Calculated properties

crystal	space group	case	functional	E_surf [J m⁻²]
RuNiSi4	P4/mmm	(101) surface, 9.6 Å film	GGA-PBE	1.2
MnAu₂	I4/mmm	(001) face, d_slab = 4.3 Å	SevenNet-l3i5 (machine-learned potential)	1.2
BaSrNF	R3m	(11-20) surface, 3.8 Å film	GGA-PBEsol	0.5
W₃Ge₂Si₄	Fmm2	(010) face, d_slab = 6.9 Å	PET-OMat-S (machine-learned potential)	1.7